An ordered monolayer of the carboxylic acid C12H22O2 (R-COOH → RCOO* + ½ H2, R = undec-10-enyl) on bare Pt(111) (4.28 molecules per nm², 2 per cell) was studied in rev-vdW-DF2 (remark: this kind of calculation missed its lab check; such tilts were far too large), where its mean polar angle of the tail axes w.r.t. the surface normal equals 42.5 °. Within rev-vdW-DF2, an ordered monolayer of the thiol C12H26S (R-SH → RS* + ½ H2, R = dodecyl) on bare Co(0001) (5.44 molecules per nm², 2 per cell) (remark: this kind of calculation missed its lab check; such tilts were far too large) is found to have a mean polar angle of the tail axes w.r.t. the surface normal of 22.5 °. Within rev-vdW-DF2, an ordered monolayer of the carboxylic acid C7H5F9O2 (R-COOH → RCOO* + H*, R = 1H,1H,2H,2H-perfluorohexyl, H* on a surface anion) on pristine anatase TiO₂(101) (molecules packed at 2.07 per nm², 2 to a cell) (remark: this kind of calculation missed its lab check; such tilts were far too large) is found to have a mean polar angle of the tail axes w.r.t. the surface normal of 72.5 °. An ordered monolayer of the phosphonic acid C12H27O3P (R-PO(OH)2 → RPO3H* + ½ H2, R = dodecyl) on clean (001) surface of tetragonal, β-Mo₂N-structured W₂N (molecules packed at 3.64 per nm², 2 to a cell) was studied in rev-vdW-DF2 (remark: this kind of calculation missed its lab check; such tilts were far too large), where its mean polar angle of the tail axes w.r.t. the surface normal equals 52 °. Within rev-vdW-DF2, an ordered monolayer of the alcohol C10H5F17O (R-OH → RO* + H*, R = 1H,1H,2H,2H-perfluorodecyl, H* on a surface anion) on bare rutile GeO2(110) (3.74 molecules per nm², 2 per cell) (remark: this kind of calculation missed its lab check; sensitive to the slab's thickness; such tilts were far too large; protons moved, so the layer isn't quite the equation's product) is found to have a mean polar angle of the tail axes w.r.t. the surface normal of 19 °. An ordered monolayer of the phosphonic acid C18H39O3P (R-PO(OH)2 → RPO3H* + ½ H2, R = octadecyl) on bare β-Mo2N(001) (3.69 molecules per nm², 2 per cell) was studied in rev-vdW-DF2 (remark: this kind of calculation missed its lab check; r2SCAN+rVV10's magnetism here may be an artefact; such tilts were far too large; protons moved, so the layer isn't quite the equation's product), where its mean polar angle of the tail axes w.r.t. the surface normal equals 48 °. An ordered monolayer of the carboxylic acid C9H18O2 (R-COOH → RCOO* + H*, R = octyl, H* on a surface anion) on clean (101̄0) facet of GaN (molecules packed at 4.06 per nm², 2 to a cell) was studied in rev-vdW-DF2 (remark: this kind of calculation missed its lab check; such tilts were far too large), where its mean polar angle of the tail axes w.r.t. the surface normal equals 43 °. An ordered monolayer of the thiol C6H6S (R-SH → RS* + ½ H2, R = phenyl) on bare CoSi2(111), ending in a Si-Co-Si trilayer (4.1 molecules per nm², 2 per cell) was studied in rev-vdW-DF2 (remark: this kind of calculation missed its lab check; such tilts were far too large), where its mean polar angle of the tail axes w.r.t. the surface normal equals 36 °. An ordered monolayer of the thiol C8H18S (R-SH → RS* + ½ H2, R = octyl) on Re(0001) (clean surface) (molecules packed at 4.36 per nm², 2 to a cell) was studied in rev-vdW-DF2 (remark: this kind of calculation missed its lab check; such tilts were far too large), where its mean polar angle of the tail axes w.r.t. the surface normal equals 41.5 °. Within rev-vdW-DF2, an ordered monolayer of the alkyne C6H10 (R-C≡CH → RCC* + ½ H2, R = butyl) on clean (110) facet of NiAl (molecules packed at 3.46 per nm², 2 to a cell) (remark: this kind of calculation missed its lab check; such tilts were far too large) is found to have a mean polar angle of the tail axes w.r.t. the surface normal of 58 °. An ordered monolayer of the phosphonic acid C8H19O3P (R-PO(OH)2 → RPO3H* + H*, R = octyl, H* on a surface anion) on clean (110) facet of RuO₂ (molecules packed at 3.4 per nm², 2 to a cell) was studied in rev-vdW-DF2 (remark: this kind of calculation missed its lab check; r2SCAN+rVV10's magnetism here may be an artefact; such tilts were far too large; without spin, though the layer may be magnetic), where its mean polar angle of the tail axes w.r.t. the surface normal equals 54 °. Within rev-vdW-DF2, an ordered monolayer of the carboxylic acid C8H8O2 (R-COOH → RCOO* + ½ H2, R = benzyl) on Ag(111) (clean surface) (molecules packed at 4.63 per nm², 2 to a cell) (remark: this kind of calculation missed its lab check; such tilts were far too large) is found to have a mean polar angle of the tail axes w.r.t. the surface normal of 30 °.